First-principles data

According to DFT (r2SCAN), orthorhombic SrGa₂HfO₆ in Imm2 has a computed smallest direct gap of 3.838 eV. According to PBE0@PBE, hexagonal B₂NP in P-6m2 has a computed smallest direct gap of 1.388 eV. At the DFT-PBE level, CuGaSSe in I212121 shows a computed smallest direct gap of 0.288 eV. In experiments on CuGaSSe (I-42d), the optical gap is 1.92 eV (temperature not clearly stated, probably 77 K, absorption). At the DFT (r2SCAN) level, BiInO2S in I4mm shows a computed smallest direct gap of 1.528 eV. According to hybrid DFT (HSE06), orthorhombic Ba₃HfTi₂O₉ in Amm2 has a computed smallest direct gap of 4.445 eV. According to GW (G₀W₀@PBE), LaScBiAlO6 in R3 has a computed smallest direct gap of 3.761 eV. At the HSE06@PBE level, trigonal LiMgAlF₆ in P312 shows a computed smallest direct gap of 10.12 eV. At the rev-vdW-DF2 level, monoclinic ordered Sn₀.₁₂₅Ge₀.₈₇₅Se in Cm (+1% strain applied along the [100] axis) shows a computed smallest direct gap of 0.839 eV. At the hybrid DFT (HSE06) level, normal spinel Mg₂TiO₄ shows a computed smallest direct gap of 6.335 eV. At the hybrid DFT (HSE06) level, a sheet of ZrSnO4 shows a computed smallest direct gap of 4.894 eV. At the DFT-PBE level, monoclinic GaAl₂BN₄ in Pm shows a computed smallest direct gap of 3.551 eV. At the HSE06@PBE level, orthorhombic Rb₂PtS₂ in Immm (-2.4% strain applied along the [100] axis) shows a computed smallest direct gap of 3.023 eV.